Relaxed structures from a DFT study of interstitial O near the interface of amorphous HfO2 on amorphous InGaZnO4

They can include metastable forms and reference structures, such as a clean host or a free molecule. Learned potentials proposed many of the starting structures, and made any amorphous part.

A periodic cell (Ga20Hf40In20O161Zn20, charge -2), relaxed in HSE06:
261
Lattice="11 0 0 0 11 0 0 0 26.3517" pbc="T T T"
O 7.906 1.028 0.087
O 6.094 8.472 0.067
In 1.827 9.348 0.149
O 4.379 5.788 0.496
O 5.095 0.177 0.602
Ga 0.928 4.379 0.712
In 9.528 2.22 0.854
O 10.449 5.662 0.918
O 3.442 8.252 0.922
Zn 5.213 2.109 1.023
O 0.292 7.998 1.056
O 7.226 5.475 1.649
Zn 7.03 7.571 1.587
O 7.69 9.77 1.551
In 9.767 9.596 1.823
O 0.804 10.297 1.834
In 4.838 9.603 1.89
Zn 7.274 0.613 2.031
In 1.905 1.064 1.956
O 0.832 2.903 2.019
O 1.879 5.401 2
Ga 9.03 5.542 2.209
O 3.669 2.181 2.273
In 3.651 6.633 2.324
O 8.845 7.479 2.31
O 6.633 2.465 2.375
Ga 0.645 6.786 2.42
O 9.256 3.702 2.616
O 9.261 0.934 2.652
Zn 6.184 4.279 2.784
O 5.437 7.781 2.81
Zn 2.924 3.806 2.901
O 3.215 10.458 2.932
O 1.906 7.809 3.247
O 5.889 10.887 3.41
O 4.526 4.881 3.475
O 10.474 5.946 3.636
Ga 1.6 9.619 3.568
Zn 4.258 0.96 3.744
Zn 8.143 2.497 3.802
In 0.116 3.885 3.79
O 10.329 9.342 3.908
O 1.211 0.647 4.11
In 9.162 7.623 4.495
In 10.189 0.416 4.578
O 2 4.058 4.612
O 7.694 6.009 4.551
In 5.857 7.212 4.763
Ga 6.877 10.394 4.843
O 3.736 6.854 4.901
O 7.34 8.672 5.009
O 6.824 3.251 5.089
O 10.211 2.675 5.187
O 8.194 0.676 5.252
O 3.746 1.717 5.44
O 2.047 9.456 5.447
In 3.669 4.848 5.533
Ga 7.277 4.819 5.888
In 2.017 0.626 6.088
Zn 5.45 2.168 6.071
Ga 3.004 8.025 6.068
O 5.981 0.091 6.313
O 5.654 5.625 6.299
O 9.934 7.509 6.455
O 10.95 10.759 6.487
O 4.748 8.485 6.69
Zn 0.404 8.804 6.741
Ga 10.627 3.051 6.937
Ga 7.737 0.979 7.088
O 1.842 7.406 7.331
O 0.073 4.762 7.418
O 8.332 4.896 7.404
Ga 4.871 10.155 7.447
O 3.312 4.498 7.544
O 0.991 1.925 7.596
Ga 9.766 6.09 7.565
O 6.463 2.228 7.727
Zn 5.524 6.973 7.718
O 3.133 10.714 7.708
O 9.188 2.172 7.767
Zn 1.757 5.598 8.051
O 8.444 10.593 8.072
In 10.385 0.374 8.419
O 7.151 7.285 8.682
O 0.596 9.516 8.808
In 7.773 3.456 8.926
O 5.739 10.407 9.013
Zn 2.001 2.266 9.164
Ga 4.188 4.531 9.246
O 4.468 6.443 9.228
In 7.526 9.193 9.247
O 10.224 6.653 9.31
Ga 2.372 9.991 9.257
Zn 5.473 1.366 9.457
O 3.91 2.678 9.557
O 6.073 4.486 9.974
Ga 10.87 8.314 10.028
O 2.382 5.366 10.081
O 3.608 8.908 10.06
O 2.104 0.464 10.264
O 7.136 1.964 10.296
O 10.067 0.882 10.378
In 6.283 6.599 10.544
Ga 3.123 7.112 10.53
O 8.997 3.94 10.587
O 9.249 8.999 10.557
Ga 9.591 5.671 10.761
O 1.318 2.756 10.936
O 1.357 7.875 11.02
O 6.465 8.758 11.061
Ga 4.901 9.799 11.17
O 4.974 0.635 11.292
In 8.307 0.679 11.363
Zn 0.611 0.557 11.553
In 3.337 1.84 11.566
Ga 1.674 4.409 11.627
O 8.139 6.417 11.572
Zn 6.739 3.353 11.71
O 4.499 6.699 11.82
O 10.972 5.205 11.872
O 3.431 3.901 12.182
In 9.857 3.221 12.452
In 8.545 8.418 12.487
O 0.227 9.887 12.529
O 7.885 2.15 12.886
Ga 4.41 5.234 12.888
Ga 1.017 8.264 12.918
O 4.303 9.408 12.877
O 7.977 10.468 12.949
O 10.701 1.499 13.149
O 6.128 4.526 13.133
O 2.553 0.971 13.271
O 10.342 7.458 13.334
O 1.988 6.653 13.359
O 1.057 3.848 13.579
Zn 5.59 8.366 13.741
Zn 7.71 5.752 13.753
O 7.255 7.601 13.826
Zn 10.231 10.654 13.94
O 9.333 4.56 13.951
Hf 0.168 5.705 14.1
Zn 3.211 10.308 14.145
Hf 1.348 2.049 14.452
Hf 7.319 0.926 14.584
O 4.211 5.513 14.711
O 1.829 8.822 14.671
O 5.549 2.222 15.066
Hf 2.974 7.164 15.252
O 8.852 10.825 15.316
Hf 5.575 4.198 15.433
O 0.551 0.24 15.473
O 4.74 8.188 15.476
O 8.327 2.279 15.713
O 7.29 5.089 15.668
O 1.526 5.774 15.697
O 5.988 10.781 15.67
O 2.776 2.564 15.828
O 0.002 2.699 15.908
O 10.084 5.906 15.884
O 3.163 10.748 16.037
Hf 9.117 4.165 16.201
Hf 9.879 1.079 16.536
Hf 4.462 1.17 16.53
Hf 1.286 9.665 16.698
O 7.587 7.788 16.905
Hf 6.012 9.048 16.945
O 2.448 7.872 17.108
O 10.786 8.176 17.099
O 5.308 4.309 17.345
Hf 0.451 6.26 17.406
Hf 1.651 3.195 17.475
O 10.746 4.196 17.645
O 10.332 10.513 17.73
O 5.826 1.537 17.967
O 8.285 4.532 17.99
O 5.223 7.458 18.06
Hf 9.022 8.665 18.118
O 3.404 2.199 18.243
O 1.945 5.068 18.197
Hf 6.836 6.046 18.16
O 7.518 10.053 18.21
O 9.314 1.862 18.309
O 4.883 10.043 18.382
O 2.091 10.181 18.391
O 0.95 1.793 18.683
Hf 3.593 8.449 18.992
Hf 5.149 3.213 19.168
O 8.23 7.117 19.243
Hf 9.776 3.663 19.375
O 10.651 6.046 19.361
Hf 6.397 0.31 19.618
Hf 10.015 0.355 19.635
Hf 2.624 0.746 19.679
O 6.062 5.132 19.705
O 1.798 7.643 19.708
O 10.125 9.097 19.86
O 6.958 2.37 20.029
O 3.462 4.742 20.015
Hf 1.631 5.59 20.249
O 4.591 1.199 20.331
O 3.085 9.86 20.548
O 8.267 10.999 20.581
O 0.749 0.142 20.721
O 0.494 3.963 20.66
O 8.687 4.655 20.701
O 4.387 7.596 20.727
O 9.88 2.062 20.777
Hf 9.322 6.586 20.989
Hf 0.923 9.021 20.994
O 5.117 3.519 21.209
O 2.43 2.063 21.332
O 6.088 10.007 21.363
Hf 4.527 5.539 21.507
Hf 7.158 3.61 21.658
O 0.173 7.142 21.773
O 7.971 7.869 21.808
Hf 0.527 2.228 21.861
O 2.52 5.966 22.048
Hf 4.323 9.192 22.14
O 6.452 5.431 22.312
Hf 8.018 9.806 22.265
Hf 4.196 2.145 22.422
O 10.117 9.672 22.506
O 2.198 8.701 22.59
O 4.109 0.084 22.953
O 6.189 2.226 22.984
O 8.991 5.819 22.954
O 8.529 3.11 23.186
O 4.038 4.216 23.215
Hf 1.541 7.014 23.445
O 5.164 7.826 23.423
O 0.725 0.825 23.487
O 0.347 3.373 23.508
Hf 7.235 6.842 23.599
O 8.568 0.254 23.935
O 7.554 8.85 24.085
O 3.281 2.031 24.34
Hf 9.685 4.415 24.285
Hf 10.436 10.467 24.328
Hf 7.388 1.952 24.564
O 0.106 6.037 24.602
O 6.13 0.239 24.698
O 2.967 6.372 24.717
O 0.595 8.667 24.836
O 5.846 5.883 24.889
Hf 4.119 0.229 25.014
Hf 1.228 2.085 25.049
O 3.536 9.335 25.035
Hf 4.042 4.433 25.175
O 8.457 6.384 25.355
Hf 4.512 7.478 25.467
O 8.312 3.551 25.649
O 5.576 3.145 25.775
Hf 10.178 7.299 25.841
Hf 7.365 10.011 25.785
O 10.751 0.875 25.884
O 10.789 3.409 25.942
O 9.388 9.326 25.935
O 2.312 3.733 26.001
O 2.329 0.542 26.225
Zn 6.934 4.871 26.168

A periodic cell (Ga40Hf80In40O321Zn40, charge +2), relaxed in HSE06:
521
Lattice="11 11 0 -11 11 0 0 0 26.3517" pbc="T T T"
O -4.94 8.399 0.12
O 6.074 8.392 0.067
O 7.887 12.028 0.052
O -3.096 12.082 0.055
In 1.714 9.325 0.27
In 1.71 20.282 0.27
O 4.34 5.747 0.378
O 4.35 16.697 0.444
O -5.822 11.075 0.493
O 5.161 11.098 0.492
Ga 0.88 4.33 0.727
O -7.562 8.261 0.68
O 3.433 8.281 0.67
Ga 0.831 15.325 0.72
In -1.485 2.157 0.894
O -0.614 5.592 0.892
In -1.414 13.1 0.946
O -0.642 16.587 0.851
Zn -5.779 13.041 1.012
Zn 5.229 13.033 1.035
O 0.199 7.967 1.137
O 0.19 18.946 1.123
O -3.339 9.799 1.516
O 7.65 9.764 1.504
Zn -4.037 7.455 1.601
Zn 6.978 7.492 1.582
O -3.816 5.397 1.708
O -3.829 16.413 1.654
In -6.157 9.547 1.84
In 4.841 9.574 1.829
In -1.305 9.532 1.89
O -10.265 10.277 1.86
O 0.735 10.294 1.871
In -9.128 12.021 1.939
In 1.879 12.035 1.937
In -1.305 20.537 1.872
O 0.805 2.854 2.005
O 1.853 5.38 1.968
O 0.719 13.817 1.979
O 1.819 16.35 1.984
Zn -3.735 11.601 2.074
Zn 7.273 11.58 2.062
Ga -1.998 5.497 2.235
In 3.638 6.595 2.201
O -7.359 13.129 2.208
O 3.636 13.151 2.215
Ga -2.016 16.499 2.206
In 3.627 17.584 2.218
O -2.223 7.442 2.3
O -2.222 18.436 2.302
O -4.399 13.412 2.38
O 6.628 13.412 2.37
Ga 0.654 6.763 2.478
Ga 0.644 17.758 2.475
O -1.753 3.651 2.636
O 9.259 11.859 2.645
O -1.78 14.66 2.635
O -1.749 11.856 2.68
O -5.651 7.728 2.786
O 5.353 7.748 2.757
O -7.801 10.422 2.829
O 3.201 10.44 2.829
Zn 2.946 3.757 2.908
Zn 2.944 14.777 2.912
Zn -4.799 15.215 2.922
Zn 6.2 15.2 2.964
O 1.987 7.828 3.116
O 1.979 18.815 3.114
O 4.494 4.898 3.44
O -5.149 10.83 3.398
O 5.854 10.843 3.397
O 4.492 15.884 3.476
O -0.541 5.92 3.633
Ga -9.373 9.601 3.581
Ga 1.63 9.612 3.583
O -0.552 16.916 3.622
Zn -6.767 11.913 3.713
Zn 4.233 11.925 3.721
In 0.107 3.843 3.799
In 0.09 14.845 3.792
O -0.708 9.282 3.938
Zn -2.852 13.449 3.865
Zn 8.163 13.441 3.854
O -0.71 20.282 3.925
O -9.785 11.594 4.098
O 1.217 11.606 4.106
O -3.347 5.989 4.541
In -1.898 7.592 4.525
O -3.357 16.986 4.518
In -1.897 18.588 4.512
O 1.994 4.028 4.588
In -0.812 11.362 4.609
In 10.188 11.359 4.595
O 1.976 15.01 4.587
In 5.787 7.194 4.734
In -5.221 7.185 4.759
O 3.686 6.857 4.936
Ga -4.164 10.373 4.855
Ga 6.838 10.38 4.852
O -3.724 8.642 4.981
O 7.278 8.648 4.969
O -4.241 14.285 5.026
O 6.773 14.285 5.021
O 3.669 17.837 4.952
O -0.792 2.631 5.192
O -2.833 11.667 5.24
O 8.172 11.672 5.232
O -0.805 13.636 5.191
O -8.951 9.422 5.432
O 2.06 9.435 5.433
O -7.267 12.683 5.397
O 3.742 12.702 5.403
In 3.628 4.863 5.542
In 3.614 15.842 5.554
Ga -3.749 4.818 5.903
Ga -3.755 15.822 5.889
Ga -8.008 8.017 6.139
Ga 3.005 8.029 6.131
In -8.988 11.606 6.093
In 2.018 11.617 6.094
Zn -5.58 13.155 6.064
Zn 5.433 13.161 6.069
O -5.374 5.613 6.311
O 5.629 5.631 6.299
O -5.029 11.079 6.332
O 5.978 11.088 6.33
O -1.088 7.494 6.463
O -0.042 10.734 6.496
O -1.093 18.492 6.454
O -0.046 21.736 6.493
O -6.256 8.47 6.72
O 4.749 8.486 6.721
Zn 0.383 8.783 6.762
Zn 0.372 19.785 6.762
Ga -0.367 3.039 6.942
Ga -0.371 14.042 6.94
Ga -3.275 11.97 7.093
Ga 7.735 11.975 7.09
O 0.064 4.753 7.427
O -2.678 4.89 7.402
O 1.818 7.421 7.373
O 0.058 15.754 7.432
O -2.685 15.899 7.39
O 1.806 18.421 7.386
Ga -6.133 10.14 7.474
Ga 4.873 10.154 7.476
O 0.995 1.911 7.6
O 3.293 4.515 7.556
Ga -1.242 6.082 7.582
O 0.994 12.916 7.598
O 3.278 15.505 7.569
Ga -1.245 17.086 7.58
Zn -5.461 6.963 7.734
Zn 5.545 6.976 7.724
O -7.875 10.7 7.701
O 3.131 10.716 7.704
O -4.537 13.248 7.693
O 6.471 13.25 7.703
O -1.811 2.164 7.766
O -1.814 13.165 7.762
Zn 1.737 5.603 8.079
O -2.557 10.592 8.079
O 8.447 10.59 8.069
Zn 1.729 16.605 8.095
In -0.614 11.375 8.422
In 10.385 11.376 8.43
O -3.831 7.282 8.697
O 7.169 7.302 8.699
O 0.595 9.53 8.832
O 0.583 20.527 8.833
In -3.204 3.457 8.928
In -3.209 14.462 8.908
O -5.264 10.405 9.042
O 5.738 10.42 9.046
Zn 2.019 2.257 9.164
Ga 4.193 4.541 9.248
Zn 2.018 13.267 9.163
O 4.496 6.445 9.254
O -0.766 6.663 9.324
In -3.454 9.19 9.264
In 7.543 9.21 9.274
Ga -8.64 9.997 9.257
Ga 2.368 10.007 9.258
Ga 4.194 15.537 9.254
O 4.49 17.433 9.261
O -0.772 17.661 9.328
Zn -5.513 12.39 9.444
Zn 5.492 12.395 9.46
O -7.076 13.694 9.551
O 3.925 13.694 9.562
O -7.387 8.903 10.017
O 3.622 8.916 10.023
O -4.904 15.494 9.992
O 6.095 15.485 10.006
O 2.395 5.393 10.103
Ga -0.109 8.32 10.051
O 2.376 16.4 10.114
Ga -0.118 19.321 10.057
O -8.858 11.471 10.276
O 2.152 11.481 10.278
O -3.834 12.963 10.258
O 7.169 12.965 10.288
O -0.9 11.905 10.377
O 10.088 11.902 10.389
In 6.31 6.611 10.541
Ga 3.144 7.14 10.529
Ga 3.138 18.136 10.544
O -2.005 3.968 10.612
In -4.693 6.601 10.551
O -1.729 9.017 10.589
O -2.03 14.97 10.616
O -1.738 20.015 10.594
Ga -1.395 5.695 10.779
Ga -1.408 16.692 10.779
O 1.337 13.762 10.95
O 1.347 2.755 10.951
O 1.38 7.889 11.056
O -4.529 8.767 11.081
O 6.474 8.788 11.1
Ga -6.093 9.84 11.097
Ga 4.901 9.848 11.117
O 1.367 18.894 11.071
O -5.98 11.668 11.29
In -2.667 11.697 11.334
O 5.019 11.675 11.311
In 8.333 11.7 11.376
Zn 0.643 11.628 11.544
Ga 1.689 4.413 11.622
O -2.843 6.436 11.614
Zn -10.361 11.615 11.555
In -7.621 12.854 11.569
In 3.37 12.859 11.576
Ga 1.676 15.419 11.63
O -2.849 17.444 11.617
Zn -4.197 14.386 11.662
Zn 6.765 14.376 11.695
O -0.012 5.226 11.897
O -6.477 6.734 11.869
O 4.536 6.75 11.862
O -0.04 16.212 11.915
O 3.468 3.926 12.172
O 3.443 14.924 12.186
In -1.148 3.268 12.474
In -2.434 8.453 12.516
In -1.142 14.261 12.487
In -2.437 19.462 12.526
O 0.328 9.964 12.564
O 0.28 20.961 12.575
O -6.753 9.427 12.79
O 4.235 9.428 12.809
Ga 4.441 5.25 12.875
Ga 1.057 8.325 12.938
O -3.048 13.194 12.853
O 7.912 13.192 12.898
Ga 4.443 16.231 12.889
Ga 1.033 19.334 12.95
O -2.951 10.518 12.96
O 8.094 10.524 13.014
O -4.809 15.556 13.132
O -0.273 1.57 13.183
O -0.237 12.564 13.181
O 6.167 15.544 13.159
O -0.614 7.505 13.341
O -8.395 12.031 13.303
O 2.629 12.049 13.334
O 2.018 6.719 13.443
O -0.635 18.5 13.361
Zn -5.46 8.3 13.518
Zn 5.534 8.293 13.515
O 1.981 17.712 13.455
O 1.123 3.926 13.591
O 1.1 14.926 13.61
Zn -3.258 5.817 13.714
Zn -3.249 16.827 13.702
O -3.762 7.658 13.841
O 7.231 7.649 13.851
Zn -0.704 10.713 13.936
Zn 10.236 10.724 13.944
O -1.627 4.633 13.989
O -1.671 15.63 14.018
Hf 0.219 5.752 14.112
Zn -7.737 10.35 14.12
Zn 3.253 10.351 14.146
Hf 0.205 16.756 14.132
Hf 1.384 2.12 14.445
Hf -3.599 11.94 14.545
Hf 1.396 13.127 14.466
Hf 7.41 12.002 14.621
O 4.274 5.511 14.717
O 4.247 16.533 14.719
O 1.867 19.877 14.735
O 1.855 8.863 14.762
O -5.374 13.182 14.826
O 5.641 13.282 15.077
Hf 3.002 7.16 15.268
O -6.279 8.225 15.347
O -2.045 10.865 15.334
Hf -5.325 15.158 15.274
Hf 2.992 18.158 15.261
O 4.737 8.231 15.365
O 8.934 10.9 15.4
Hf 5.665 15.262 15.4
O -10.366 11.323 15.502
O 0.659 11.329 15.523
O -3.664 5.222 15.689
O -4.91 10.824 15.698
O 6.077 10.858 15.719
O -2.641 13.348 15.691
O 8.416 13.378 15.722
O 1.647 5.708 15.801
O -8.199 13.593 15.834
O -3.755 16.255 15.819
O 1.633 16.693 15.819
O 0.072 2.791 15.947
O -0.801 6.024 15.905
O 2.839 13.629 15.854
O 0.002 13.786 15.905
O -0.822 17.012 15.93
O -7.661 10.791 16.036
O 3.341 10.764 16.062
Hf -1.822 4.287 16.188
Hf -1.755 15.208 16.18
Hf -6.458 12.325 16.418
Hf -1.048 12.122 16.54
Hf 4.514 12.291 16.525
Hf -1.026 1.169 16.57
Hf 1.337 9.749 16.715
Hf -9.637 9.77 16.679
O 7.622 8.12 16.84
Hf -5.143 9.044 16.792
Hf 5.869 9.086 16.781
O -3.474 8.046 16.945
O -0.159 8.263 17.144
O -5.872 14.632 17.054
O 2.425 18.863 17.138
O -0.144 19.291 17.091
O 2.472 7.879 17.164
O 5.383 15.274 17.338
Hf 0.597 6.396 17.418
Hf 0.61 17.428 17.438
Hf 1.746 3.324 17.482
Hf 1.787 14.373 17.495
O -0.126 4.343 17.644
O -0.08 15.339 17.634
O -0.52 10.606 17.801
O 10.507 10.636 17.814
Hf -3.921 17.307 17.797
O -5.897 7.384 17.907
O 5.321 7.361 17.901
O -2.612 15.619 17.939
O -2.684 4.615 17.965
O -5.129 12.267 18.013
O 5.838 12.47 18.046
Hf -1.934 8.729 18.141
Hf -1.858 19.875 18.099
Hf -4.249 6.101 18.156
O -7.569 13.116 18.249
O -1.669 1.974 18.321
O -1.668 12.969 18.272
O 3.472 13.297 18.265
O -8.722 10.25 18.357
O 2.268 10.282 18.369
O 2.065 5.151 18.515
O 5.108 9.905 18.521
O 7.962 10.442 18.537
O -5.862 9.834 18.596
O -3.037 10.373 18.568
O 2.126 16.161 18.553
O 1.004 2.014 18.725
O 1.03 13.036 18.701
Hf -7.447 8.475 19.015
Hf -5.716 13.915 18.976
Hf 3.533 8.564 19.059
O -2.729 18.236 19.104
O -2.866 7.181 19.215
Hf 5.226 14.217 19.161
O -4.937 15.997 19.24
Hf -1.164 3.757 19.298
O -0.41 6.161 19.32
Hf -1.122 14.734 19.287
O -0.377 17.13 19.316
Hf -1.315 11.394 19.632
O -5.148 5.274 19.706
O 4.805 5.449 19.706
O 1.681 7.802 19.719
Hf 9.723 11.432 19.674
Hf -8.452 11.817 19.682
Hf 2.556 11.882 19.692
O 1.676 18.774 19.712
Hf -4.644 11.114 19.789
Hf 6.337 11.282 19.754
O -0.961 20.105 19.932
O -1.011 9.02 19.964
O -4.133 13.456 20.168
O 6.842 13.486 20.184
O 4.176 4.312 20.318
Hf 1.367 5.792 20.343
O -6.409 12.344 20.404
O 4.554 12.284 20.375
Hf 1.394 16.763 20.376
O -2.36 4.742 20.542
O -2.355 15.745 20.486
O -7.976 9.922 20.631
O 2.99 9.974 20.626
O -10.395 11.221 20.648
O 0.523 11.186 20.622
O 0.422 4.065 20.726
O -6.734 7.578 20.68
O -1.281 13.173 20.728
O 0.416 15.04 20.745
O -1.252 2.198 20.791
O 4.225 7.708 20.758
O 4.162 14.831 20.793
Hf -1.753 6.641 20.926
O -2.866 11.113 20.933
O 8.135 11.176 20.911
Hf -1.726 17.629 20.884
Hf 0.78 9.145 21.052
Hf 0.824 20.14 21.051
O 2.267 13.007 21.405
O -8.62 13.143 21.358
O -5.004 9.892 21.47
O 6.003 9.959 21.464
Hf 4.675 16.7 21.603
Hf -3.483 14.571 21.715
O 0.143 18.021 21.741
Hf -3.469 3.535 21.761
O 0.136 7.053 21.75
O -3.044 18.813 21.824
Hf 0.453 2.273 21.863
Hf 4.522 5.939 21.929
O -3.076 7.797 21.883
Hf 0.372 13.222 21.881
O 2.453 5.942 22.013
O 2.545 16.924 21.995
O -4.576 16.272 22.096
O -4.486 5.196 22.295
Hf -6.808 9.146 22.268
Hf 4.163 9.327 22.276
Hf 4.12 13.349 22.334
Hf -3.059 9.739 22.417
Hf 7.931 9.772 22.368
Hf -6.846 13.139 22.428
O -0.883 20.567 22.548
O 2.064 8.72 22.615
O -0.918 9.538 22.594
O 2.098 19.664 22.608
O -2.126 16.557 22.818
O -2.051 5.605 22.872
O -6.958 11.17 22.885
O 4.025 11.274 22.872
O -4.835 13.447 22.877
O 6.152 13.418 22.892
O 4.083 4.194 23.112
O -5.902 7.356 23.103
O 5.099 7.48 23.145
O -2.277 13.86 23.194
O 4.148 15.286 23.22
O -2.317 2.895 23.29
O 0.652 0.82 23.445
O 0.39 3.379 23.538
Hf 1.456 7.015 23.472
O 0.6 11.807 23.466
O 0.396 14.377 23.534
Hf -3.731 17.73 23.539
Hf 1.529 17.943 23.457
Hf -3.753 6.7 23.582
O -2.484 11.1 24.027
O 8.524 11.092 23.999
O -3.735 8.746 24.129
O 7.307 8.744 24.079
O -7.711 13.05 24.344
O 3.256 13.139 24.333
Hf -1.322 15.389 24.322
Hf -1.322 4.404 24.375
Hf -0.593 10.405 24.4
Hf -0.582 21.414 24.363
O -7.024 9.222 24.518
O 3.939 9.297 24.529
O 0.08 6.02 24.622
O 2.984 6.344 24.584
O -4.888 11.319 24.598
O 6.123 11.285 24.587
Hf -3.648 12.967 24.554
Hf 7.295 12.98 24.594
O 0.061 17.01 24.557
O 2.945 17.323 24.706
O -5.147 16.817 24.799
O -5.108 5.822 24.913
O 0.616 8.616 24.914
Hf 4.123 11.26 24.918
O 0.625 19.611 24.893
Hf 1.19 2.045 25.015
Hf -6.879 11.167 24.957
Hf 1.187 13.056 25.015
Hf 3.977 4.352 25.135
Hf 3.969 15.329 25.184
O -2.521 17.38 25.211
O -2.511 6.314 25.269
Hf -6.422 7.385 25.354
Hf 4.563 7.439 25.351
O -2.833 14.641 25.493
O -2.762 3.572 25.647
O 5.549 14.057 25.748
Hf -3.716 10.017 25.799
Hf 7.307 10.005 25.767
O -5.488 14.111 25.762
Hf -0.849 18.264 25.849
O -0.212 0.803 25.901
Hf -0.864 7.259 25.897
O -1.697 9.234 25.9
O -0.198 11.775 25.935
O -0.315 14.308 25.931
O -1.676 20.244 25.883
O -0.256 3.325 25.951
O 2.252 3.706 25.973
O 2.209 14.697 26.005
O -8.634 11.342 26.145
O 2.369 11.38 26.137
Zn -4.214 15.805 26.217
Zn -4.169 4.781 26.269
